DFT results

Calculations on BiCa2Br in R-3m (uniaxial [0001] strain of -1%) with HSE yield an average strain perpendicular to the loading direction of 0.217 %.
With r2SCAN+D3(BJ), we obtain for 1T-silicon ditelluride in P-3m1 (uniaxial [11-20] strain of -1%) an average strain perpendicular to the loading direction of 0.366 %.
Calculations on YFrSe2 in R-3m (uniaxial [11-20] strain of -1.6%) with HSE yield an average strain perpendicular to the loading direction of 0.375 %.
With r²SCAN, we obtain for ZnBeSe2 in P-4m2 (uniaxial [001] strain of +1%) an average strain perpendicular to the loading direction of -0.324 %.
With HSE, we obtain for KMg4SbBi2 in P4/mmm (+0.8% uniaxial strain along [001]) an average strain perpendicular to the loading direction of -0.084 %.
Calculations on CuBS2 in I-42d (+1.5% uniaxial strain along [001]) with GGA-PBEsol yield an average strain perpendicular to the loading direction of -0.495 %.
With r²SCAN, we obtain for ZnCdMgO3 in P3m1 (uniaxial [1-100] strain of -0.75%) an average strain perpendicular to the loading direction of 0.269 %.
With r²SCAN, we obtain for AlGaScN3 in P3m1 (uniaxial [1-100] strain of -1%) an average strain perpendicular to the loading direction of 0.231 %.
Calculations on Ga3La2Ca in P4/mmm (uniaxial [001] strain of -1.2%) with r²SCAN yield an average strain perpendicular to the loading direction of 0.487 %.
With r2SCAN+D3(BJ), we obtain for Zr2SSeTe2 in P3m1 (uniaxial [11-20] strain of +1.6%) an average strain perpendicular to the loading direction of -0.483 %.
With r²SCAN, we obtain for Ni4Nb4SiGe3 in I4mm (uniaxial [110] strain of +1.5%) an average strain perpendicular to the loading direction of -0.503 %.
Calculations on Mg4ZnSe5 in R3m (+1.5% uniaxial strain along [1-100]) with HSE yield an average strain perpendicular to the loading direction of -0.478 %.
With r²SCAN, we obtain for ordered Ir3Si0.5Ge0.5 in I-42m (uniaxial [001] strain of +0.75%) an average strain perpendicular to the loading direction of -0.238 %.
Calculations on O1-NiO2 in P-3m1 (+0.75% uniaxial strain along [1-100]) with r2SCAN+D3(BJ) yield an average strain perpendicular to the loading direction of -0.219 %.
With GGA-PBEsol, we obtain for LaRa2SbO6 in R-3 (uniaxial [11-20] strain of -1.5%) an average strain perpendicular to the loading direction of 0.528 %.
Calculations on SrTe in P63/mmc (+2.4% uniaxial strain along [11-20]) with r²SCAN yield an average strain perpendicular to the loading direction of -0.642 %.